Simulation summary

W (110), bare, reaction MeSO3H → CH3O3S* + H* (by C-H scission; MeSO3H = methanesulfonic acid), 1.13 nm² supercell
functional: r²SCAN+rVV10
C–H separation at the saddle point for the bond that breaks: 1.40 angstrom
lower bound on the magnitude of the imaginary vibrational frequency at the transition state: 1129 cm-1

bare Ru(0001), reaction benzaldehyde → C7H5O* + H* (by C-H scission), 1.01 nm² cell
functional: r²SCAN+rVV10
C–H separation at the saddle point for the bond that breaks: 1.54 angstrom
lower bound on the magnitude of the imaginary vibrational frequency at the transition state: 723 cm-1
zero-point energy correction to the transition-state energy relative to the separated reactants: -0.19 eV